DFT results

At the PET-OMat-S (machine-learned potential) level, ordered Ga$_{0.5}$Al$_{0.5}$As (Cm, monoclinic) shows a cell volume per atom of 24 A^3/atom.

At the WC level, WMoN2 (P3m1) shows a near-Fermi-level density of states (DOS, window half-width ≈ 0.4 eV) of 0.387 states/eV per atom.

At the WC level, Fe$_{3}$NiAsP (Pmn2$_{1}$, orthorhombic) shows a magnetic moment per atom of 0.6 Bohr magnetons per atom.

According to revTPSS, ordered Si$_{0.5}$Ge$_{0.5}$ (Iba2, orthorhombic) has a near-Fermi-level density of states (DOS, window half-width ≈ 0.4 eV) of 0.145 states/eV per atom.